Q: What does SevenNet-l3i5 (machine-learned potential) give for a neutral aluminum-site vacancy (site 1 of 2) in Co-Ni-Cu-Al compound Co₂NiCuAl₄ (space group Amm2) (32 atoms per supercell, pure elements as reference)?
A: The E_f is 1.02 eV.

Q: What does LDA give for the neutral sulfur self-interstitial in ordered MoS₀.₅Te₁.₅ (space group P6̄m2) (48 atoms per supercell, pure elements as reference) (remark: doubtful: it includes the strain energy of another functional's geometry)?
A: The E_f is 1.24 eV.